## Pb2ZrTiO6 (Amm2, orthorhombic)
PBE results
calculated minimum vertical band gap: 2.343 eV

## ilmenite-type MgSnO3 (R-3, rhombohedral)
PBE results
calculated minimum vertical band gap: 3.107 eV